Computed values

[DFT-r2SCAN] titanium monoaluminide in P4/mmm, tetragonal, isolated [100] wire in vacuum, 0.85 nm in diameter,, indices of the four-atom cell, 14 atoms per repeat, as Al7Ti7 (remark: not checked against measurements; magnetic here, unlike the bulk, perhaps spuriously): per-atom excess energy E_exc vs. bulk (0 K) = 1.049 eV/atom, (E − E_bulk)/A at 0 K (A the nominal surface area) = 2.22 J m⁻²
[r²SCAN+rVV10 on rescaled PBEsol geometries] ruthenium monoaluminide in Pm-3m, cubic, (5 5 -1) face, miscut from (110), not reconstructed, second most favorable edge in PBEsol at the middle of the chemical potential range, most undercoordinated atom Ru with 7 neighbors, 0.5 Al atoms per period short of the bulk-plus-terrace count (remark: not checked against measurements; run without spin, though a magnetic state lies lower): work function = 4.84 eV
[PBEsol (partly with r²SCAN force constants) + T-matrix and Boltzmann transport] 3C-carborundum in F-43m, cubic, La atom occupying a Si lattice site (LaSi), charge 0, 1 unpaired e⁻, defect conc. 1E20/cm³ (remark: the same calculation in r2SCAN missed its lab check; leaves out scattering by the defect's spin or reorientation; may not be converged in the phonon mesh; from a small supercell, whose images affect the defect strongly; sensitive to a small gap between the defect's levels): lattice thermal conductivity reduction at 300 K = 75 %, Δ(1/κ) at 300 K = 6.3 m K/kW
[r²SCAN+rVV10//rev-vdW-DF2] ZnF* + * → Zn* + F* on Ru(0001), with * a surface site (remark: the same calculation in rev-vdW-DF2 missed its lab check): activation energy (E_a) relative to the adsorbed reactant state = 0.39 eV
[rev-vdW-DF2] the reaction Ir(CH2CHCH2)2(CH2CCH2)* → Ir(CH2CHCH2)2* + CH2CCH2* on Si-terminated IrSi(011) (axes b < a < c) (remark: this method missed its lab check; the barrier may be far too high, as the path may not begin at the reactant's lowest pose; no saddle was found on the path): peak energy of the proposed reaction pathway with respect to the adsorbed reactant = 0.86 eV
[r²SCAN+rVV10] 3-atom platinum nucleus on the clean GaN(10-10) surface, most stable flat-lying geometry: shortest intracluster Pt–Pt distance = 2.59 Å, closest contact with a surface N atom = 2.04 Å, Bader charge transfer from the cluster to the support (positive when the cluster loses electrons) = -0.37 e, net spin magnetisation of the cluster by Hirshfeld partitioning = 1.5 μB, cluster adhesion energy referenced to the unrelaxed gas-phase cluster in its supported shape (positive means bound) = 8.25 eV
[r²SCAN+rVV10//rev-vdW-DF2] CH3CH2CH2* → CH3CH2CH* + H* on the Al-terminated Al3Ti(110) surface (remark: not checked against measurements): reaction energy relative to isolated adsorbed species, without coadsorbate interactions = 0.19 eV
[DFT-HSE06] monoclinic hafnium dioxide, Ru atom occupying a Hf lattice site (RuHf), charge +1, spin 3/2, about C1 symmetry, nucleus: O with 1 Ru at 1.87 Å and 2 Hf at 2.13 to 2.20 Å, 1.87 Å from the atom with the most spin: ¹⁷O isotropic hyperfine coupling constant = -6.06 MHz, axial component of the ¹⁷O hyperfine tensor, (A∥ − A_iso)/2 = 6.77 MHz, ¹⁷O quadrupole coupling constant = -4.86 MHz, η_EFG = 0.21, net unpaired spin inside the atomic Voronoi polyhedron = 0.210 electrons, N_s↑ − N_s↓ in the atom's PAW sphere = 0.003 electrons